TASK on r2SCAN+rVV10 geometries predicts that a wurtzite AlN(0001) thin film sandwiched between TiC(110) electrodes under short-circuit conditions (single-domain model, film thickness of 8 cation planes, TiC (rock salt) epitaxially strained to the film) (remark: the same calculation in HSE06 missed its lab check; an electrode reconstructed; an interface reacted) has an electron barrier height for polarization directed away from the interface of 3.39 eV, a Φn (P pointing toward the interface) of 2.93 eV, a φBp at the interface where P points from the electrode into the film of 2.60 eV and a hole barrier height for polarization directed toward the interface of 3.07 eV. HSE06 hybrid DFT predicts that an O vacancy with Mg in place of Hf beside it near the interface of monoclinic HfO2(001) on amorphous SiO2 (d = 0.7 Å from interface 1 into m-HfO2) (remark: one site in one model; one charge is only metastable; this method missed its lab check) has a trap level Et(-1/-2) above EV of monoclinic HfO2 of 5.99 eV. r2SCAN with HSE06 band edges predicts that a Ce atom occupying a Ta lattice site in orthorhombic tantalum(V) nitride (Wyckoff position 4c, coordinated by 6 N at 2.08 Å on average, μ_Ce = -3.1 eV and μ_Ta = -1.68 eV referenced to the elemental phases) (remark: not checked against measurements) has a defect formation energy at the valence band maximum (q = +3) of 0.25 eV, a defect formation energy at the valence band maximum (q = +2) of 0.99 eV, a defect formation energy at the valence band maximum (q = -1) of 3.37 eV and a formation energy with the Fermi level at midgap of 2.23 eV. r2SCAN meta-GGA predicts that an O atom (bonded to 2 Ga and 1 Zn; 3.56 Å from the defect) at an O vacancy (charge +2; the missing O was bonded to 4 Zn; nearest metals Zn at 2.3 Å, Zn at 2.5 Å, Zn at 2.7 Å, Zn at 2.7 Å and Ga at 3.3 Å) in amorphous gallium zinc oxide with an atomic Ga:Zn ratio of 1:1 (remark: not checked against measurements; a learned potential made the glass; without the cell's charged background, about 0.2 eV higher per unit of positive charge; with the core hole its sign may differ) has an initial-state contribution to the O 1s binding energy shift from the average over O atoms in the defect-free film of 0.48 eV and an O 1s binding energy shift in the initial-state approximation, relative to the same atom without the defect of -0.03 eV. r2SCAN+rVV10 gives a 6-layer stack of WS2 in AbA BcB AbA BcB CaC BcB stacking (stacking written from the bottom layer up, anion sites capitalized) (remark: not checked against measurements) a layer-resolved VBM weight (layer 6, numbered bottom to top) of 7 %, a conduction band edge at a fraction 0.53 of the path from Γ to K with respect to the vacuum level above the slab of -4.087 eV, a layer 1 contribution to the CBM (layers counted from the bottom) of 9 %, a layer 2 contribution to the CBM (layers counted from the bottom) of 21 %, a layer 3 contribution to the CBM (layers counted from the bottom) of 38 % and a layer 4 contribution to the CBM (layers counted from the bottom) of 22 %. RPBE gives diffusion of the interstitial N along the coincidence interface of tetragonal MoSi2(110) with Ta-terminated WC-type TaN(0001) (lattices matched 4:9 by surface cells, in-plane rotation 0.1°, TaN lattice strained to fit by 2.8% and 2.5%) (remark: the same calculation in r2SCAN missed its lab check; an idealized interface) a defect segregation energy with respect to bulk MoSi2 (negative = bound) of -3.97 eV. PBEsol on r2SCAN geometries predicts that an extra Zn atom in amorphous Ir45Ta55 (relaxed from the largest voids, mean over sites) (remark: not checked against measurements; a learned potential made the glass) has an E_sol (ref. bulk Zn) of 0.12 eV. DD-r2SCAN gives S on O's site next to Sn on Hf's site in monoclinic HfO2 (space group P21/c) (in its lowest form at each charge) (remark: its two charges lie on unlike sites or axes; not checked against measurements) a transition level (0/−2) above Ev of 5.24 eV, a pressure derivative of the (0/-2) level position above the valence-band maximum of 35 meV/GPa and a pressure coefficient of the (0/-2) transition level relative to the conduction band, as depth below the CBM of -27 meV/GPa. a collision-limit estimate on CCSD(T)//PBE0-D3(BJ) predicts that the gas-phase reaction Mo(CO)5(NMe3) → Mo(CO)4(NMe3) + CO (remark: not checked against measurements) has a common logarithm of an upper bound on the high-pressure-limit rate constant in s⁻¹ at 200 °C of 2.6. ωB97M-V/SMD//B3LYP-D4 gives the aqueous cleavage of the Si-O bond of Si(OH)3-OSO2OH (a cluster model of SiO2 in sulfuric acid) by H3PO4 with H3O⁺ (with 3 extra water molecules treated explicitly, 1 mol L⁻¹ preassembled etchant, via an associative pathway) (remark: this method missed its lab check; the change with temperature is unreliable) a ΔG‡ at 80 °C (maximum rise in G from the reactants or any prior minimum) of 41.9 kJ/mol, a per-bond log10 TST rate (rate in s⁻¹) for 1 M preassociated etchant at T = 80 °C of 6.7, a ΔG‡ at 160 °C (maximum rise in G from the reactants or any prior minimum) of 59.6 kJ/mol and a per-bond log10 TST rate (rate in s⁻¹) for 1 M preassociated etchant at T = 160 °C of 5.8. rev-vdW-DF2 gives an ordered monolayer of the alcohol C12H26O (R-OH → RO* + ½ H2, R = dodecyl) on pristine Co(0001) (areal density 3.81 nm⁻², 1-molecule supercell) a number of tail bonds in the gauche conformation of 0 per cell, an average number of bonds anchoring the adsorbate to the surface of 3 per molecule and a bond length ⟨r(O_mol–Co_surf)⟩ of 1.99 angstrom. r2SCAN+rVV10 gives the band of the Ge-S stretch of SH bonded to Ge and Hf (one mode per cell) at the reacting site after the step S-H* + HfCl4 → S-HfCl3* + HCl on Ge(100)-(2×1):H,SH (one of each per dimer, SH at the same end of every dimer in a row) (1.3 nm² surface cell) (remark: the product may have lower forms) a mean length of the bonds involved in the stretch of 2.333 angstrom and a k∥ (Cartesian, interatomic, along the bond) of 6.7 eV/Å². ωB97M-V/SMD//B3LYP-D4 with no outer waters predicts that [Hf(C2H5O2)(OH)5]2- (solvent: water) (octahedral, singlet, ligand bound by 1 alcohol O, protonated at alcohol O; ligand, in any protonation state: ethylene glycol) has a WBI(Hf–O_alcohol) of 0.73, a lowest Hf–OH Wiberg bond index of 0.55 and a maximum Hf–OH Wiberg bond index of 0.65. a collision-limit estimate on r2SCAN-D4//PBE0-D3(BJ) predicts that the gas-phase reaction Ga(iPr-amd)3 → Ga(iPr-amd)2 + iPr-amd (iPr-amd: N,N'-diisopropylacetamidinato) (remark: not checked against measurements) has a common logarithm of an upper bound on the high-pressure-limit rate constant in s⁻¹ at 400 °C of -2.8. optB88-vdW on rev-vdW-DF2 geometries gives an ordered monolayer of the carboxylic acid C5H10O2 (R-COOH → RCOO* + ½ H2, R = butyl) on unmodified RuAl (110) surface (areal density 3.99 nm⁻², 1-molecule supercell) (remark: this kind of calculation missed its lab check; r2SCAN+rVV10's magnetism here may be an artefact; such changes were mostly too negative; noisy by about 0.05 eV) an overlayer-induced change in work function ΔW of -1.06 eV. r2SCAN meta-GGA gives an O vacancy with added NH near the interface of amorphous SiO2 on amorphous InGaZnO4 (model 2) (2.3 Å into the amorphous InGaZnO4 from interface 1) (remark: one site in one model; the passivant doesn't stay bonded at the defect; the defect moves or rebonds away from this site; this method missed its lab check) an O-H bond length, charge state +5 of 0.982 angstrom, a harmonic O-H stretch frequency at charge +5 of 3433 cm-1, an O-H stretch wavenumber with anharmonic correction, charge +5 of 3183 cm-1, a harmonic O-D stretching-mode wavenumber in the +5 charge state of 2499 cm-1 and an anharmonic O-D stretch wavenumber at charge state +5 of 2367 cm-1. r2SCAN+rVV10 predicts that the reaction Zn-O-H* + InMe3 → Zn-O-InMe2* + CH4 (next cycle's ligand exchange; following O-H* + ZnMe2 → O-ZnMe* + CH4 and then O-ZnMe* + H2O → O-Zn(OH)* + CH4; the grafted Zn is bonded to one O and one OH of the surface) on α-cristobalite SiO2(101) at a hydroxyl coverage of 4.9 nm⁻² (one OH per silanol Si) (cell area 1.63 nm²) (remark: charges from the smooth valence density) has a Bader charge on the reacting O atom in the transition state of -1.25 e, a Bader charge on the reacting H atom in the transition state of 0.49 e, a Bader charge on the reacting In atom in the transition state of 1.34 e and a Bader charge on the reacting C atom in the transition state of -0.37 e. HSE06 (partly with r2SCAN force constants) + T-matrix predicts that a Ge atom occupying a C lattice site in zinc blende silicon carbide (charge-neutral) (remark: not checked against measurements) has a f_res,min from the phonon scattering phase shifts, sharp or broad resonance of 5.3 THz. r2SCAN meta-GGA predicts that an O atom (bonded to 3 In and 1 Zn; 3.62 Å from the defect) at an O vacancy with one H 3.5 Å away (charge -1; as H on metal; the missing O was bonded to 1 In, 1 Ga and 1 Zn; the metals nearest to the vacant site are Zn at 1.7 Å, In at 1.9 Å, In at 2.4 Å, Zn at 3.3 Å and In at 3.4 Å) in amorphous 2:1:2 indium-gallium-zinc oxide (remark: not checked against measurements; a learned potential made the glass; it may ionize in a larger cell; metals trap two of the electrons, and in HSE06 such forms are almost never as stable as charge +1; without the cell's charged background, about 0.2 eV higher per unit of positive charge; with the core hole its sign may differ) has an initial-state contribution to the O 1s binding energy shift from the average over O atoms in the defect-free film of 0.09 eV and an O 1s binding energy shift in the initial-state approximation, relative to the same atom without the defect of -0.31 eV. r2SCAN meta-GGA gives an O atom (bonded to 1 In, 1 Ga and 1 Zn; 3.33 Å from the defect) at interstitial H (charge -1; as H on metal; nearest metals Ga at 1.7 Å, In at 1.9 Å, In at 2.3 Å, Zn at 3.2 Å and Ga at 3.5 Å) in amorphous 3:1:2 indium-gallium-zinc oxide (remark: not checked against measurements; a learned potential made the glass; usually not the lowest form at this charge; without the cell's charged background, about 0.2 eV higher per unit of positive charge; with the core hole its sign may differ) an initial-state contribution to the O 1s binding energy shift from the average over O atoms in the defect-free film of -0.08 eV and an O 1s binding energy shift in the initial-state approximation, relative to the same atom without the defect of -0.29 eV. r2SCAN meta-GGA predicts that an O vacancy in the interfacial region between Al2O3 and the In-terminated InAs(001) substrate (4.5 Å into the amorphous Al2O3 from interface 2, the lower cation-terminated (001) face of InAs against Al2O3, at a site bonded to 3 Al, Fermi level at the VBM of InAs, against O2 molecules) (remark: one site in one model; not checked against measurements) has a formation energy, charge state +1 of 6.02 eV and a formation energy, charge state 0 of 6.20 eV. r2SCAN meta-GGA predicts that a complex of a Cd atom occupying a Ga lattice site and a Sn atom occupying a Ga lattice site in GaN (gallium(III) nitride) (charge 0, atom: Sn with 4 N at 2.01 to 2.05 Å, part of the defect) has a ground-state Bader charge of Sn of 2.00 e. r2SCAN+rVV10 predicts that the etch step H2O2(g) → H2O (near the surface, with no covalent bond to it) + O (on the site's own Si and its neighbour Si), with the surface's Si-Si parted (the first reaction of H2O2 near the Si-Si back bond of (*Si)(*SiH)2SiF) on Si(110), with one H on each top Si atom (1.25 nm² cell) (remark: a structure isn't fully relaxed) has a ZPE(TS) − ZPE(adsorbed reactant) of -0.05 eV and a transition-state ZPVE relative to that of the separated reactants of 0.00 eV. r2SCAN meta-GGA gives Ca interstitial migration in cubic yttrium(III) oxide (space group Ia-3) (path: the lowest for long-range travel, charge +2) (remark: a rival form or path lies close; not checked against measurements) a migration barrier at a hydrostatic volumetric strain of -1.5% of 1.728 eV, a migration barrier at a hydrostatic volumetric strain of +1.5% of 1.572 eV, a minimum hopping barrier among orientations at ε_biaxial = -2% in the (001) plane of 1.542 eV, a migration energy at -1% strain under uniaxial stress along [110], most favorable orientation of 1.593 eV and a migration energy at +1% strain under uniaxial stress along [110], most favorable orientation of 1.495 eV.